Compound  Case  Theory  Remark  q(EF = E_VBM), GaN [e]  Thermodynamically stable charge state at EF = E_CBM in GaN [e]
O_N substitutional at an N dangling-bond site with two Si and one Ga neighbour, near a Si3N4/polar-face GaN interface  1.4 Å into the amorphous Si3N4 from interface 1, the Ga face, (0001), of GaN against Si3N4  TASK  one site in one model; shallow levels aren't counted; the defect moves or rebonds away from this site; the carrier is trapped on other atoms nearby  1  0.00
O vacancy close to the GaN(1-100)/SiO2 interface  0.7 Å into the amorphous SiO2 from interface 1, at a site bonded to 1 Ga + 1 Si  TASK  one site in one model; shallow levels aren't counted  1  0.00